DFT-PBEsol predicts that PtNiY2C in P4/mmm, No. 123 has a ρ_0λ within the basal plane of 19.52 10⁻¹⁶ Ω m², a bulk resistivity × MFP, c direction of 9.206 10⁻¹⁶ Ω m², a polycrystalline Poisson's ratio ν (Hill average) of 0.302, a v_L (polycrystal) of 4.971 km/s, a polycrystalline shear wave velocity of 2.645 km/s and a Debye characteristic temperature from elastic data of 340.7 K. r²SCAN+D3(BJ) predicts that iridium (Ir) (under biaxial strain of +1.6% in the (111) plane) has a ρ_0λ within the basal plane of 3.696 10⁻¹⁶ Ω m², a bulk resistivity × MFP, c direction of 3.886 10⁻¹⁶ Ω m², a strain energy of 17.87 meV per atom and a mean in-plane stress (negative in compression) of 12.27 GPa. DFT (r2SCAN) gives WV2 in I4/mmm, No. 139 (using the Nb2W cell parameters) a ρ_0λ within the basal plane of 5.889 10⁻¹⁶ Ω m² and a bulk resistivity × MFP, c direction of 11.61 10⁻¹⁶ Ω m². DFT-PBEsol predicts that Pt3LaB in P4mm, No. 99 has a ρ_0λ within the basal plane of 32.53 10⁻¹⁶ Ω m², a bulk resistivity × MFP, c direction of 30.93 10⁻¹⁶ Ω m², a polycrystalline Poisson's ratio ν (Hill average) of 0.338, a v_L (polycrystal) of 4.303 km/s, a polycrystalline shear wave velocity of 2.127 km/s and a Debye characteristic temperature from elastic data of 280.1 K.